crystal; space group; case; theory; remark; result
β-SiC; -; O-P pair (OC–PSi), 3C polytype, charge +1, C3v symmetry, atom: the defect's O, with 3 Si as neighbours; RPBE at r2SCAN's lattice; -; Einstein frequency along the stiffest axis (all other atoms fixed) 502 1/cm
θ-Al2O3; C2/m; N-N pair (NO–NO), charge +2, at a 3-fold site of O, Ci symmetry, atom: the other of the defect's two N, with 1 N and 2 Al as neighbours; r2SCAN meta-GGA; -; "Einstein frequency along the stiffest axis (all other atoms fixed) 1095 1/cm; second-highest vibrational wavenumber from the single-atom partial Hessian (all other atoms frozen) 644 1/cm; lowest vibrational wavenumber from the single-atom partial Hessian (all other atoms frozen) 442 1/cm"
wurtzite AlN; P63mc; C on N's site next to a vacancy of N, charge 0, Cs symmetry, atom: the defect's C, with 4 Al as neighbours; r2SCAN meta-GGA; -; "Einstein frequency along the stiffest axis (all other atoms fixed) 809 1/cm; second-highest vibrational wavenumber from the single-atom partial Hessian (all other atoms frozen) 776 1/cm; lowest vibrational wavenumber from the single-atom partial Hessian (all other atoms frozen) 659 1/cm"
β-Ga2O3; C2/m; Be on Ga's site next to S on O's site, charge +1, at a 4-fold site of Ga and a 3-fold site of O, C1 symmetry, atom: the defect's Be, with 3 O and 1 S as neighbours; r2SCAN meta-GGA; -; "Einstein frequency along the stiffest axis (all other atoms fixed) 734 1/cm; second-highest vibrational wavenumber from the single-atom partial Hessian (all other atoms frozen) 659 1/cm; lowest vibrational wavenumber from the single-atom partial Hessian (all other atoms frozen) 542 1/cm"
zinc-blende GaAs; F-43m; S on As's site next to Sn on Ga's site, charge 0, C3v symmetry, atom: the defect's S, with 3 Ga as neighbours; r2SCAN meta-GGA; the structure may be metastable in r2SCAN; "Einstein frequency along the stiffest axis (all other atoms fixed) 288 1/cm; second-highest vibrational wavenumber from the single-atom partial Hessian (all other atoms frozen) 288 1/cm; lowest vibrational wavenumber from the single-atom partial Hessian (all other atoms frozen) 160 1/cm"
MgO; -; Li-H pair (Li_Mg–H_i), charge 0, Cs symmetry, atom: the defect's H, with 1 O, 1 Li and 1 Mg as neighbours; r2SCAN meta-GGA; -; "Einstein frequency along the stiffest axis (all other atoms fixed) 3398 1/cm; second-highest vibrational wavenumber from the single-atom partial Hessian (all other atoms frozen) 1170 1/cm; lowest vibrational wavenumber from the single-atom partial Hessian (all other atoms frozen) 531 1/cm"
h-BN; P6_3/mmc; Al-C pair (AlB–CB), at the measured lattice, charge 0, C1 symmetry, atom: the defect's C, with 3 N as neighbours; DFT (PBEsol); -; Einstein frequency along the stiffest axis (all other atoms fixed) 1195 1/cm
wurtzite GaN; P63mc; Be on Ga's site, charge -1, C3v symmetry, atom: the defect's Be, with 4 N as neighbours; r2SCAN meta-GGA; -; "Einstein frequency along the stiffest axis (all other atoms fixed) 542 1/cm; second-highest vibrational wavenumber from the single-atom partial Hessian (all other atoms frozen) 538 1/cm; lowest vibrational wavenumber from the single-atom partial Hessian (all other atoms frozen) 532 1/cm"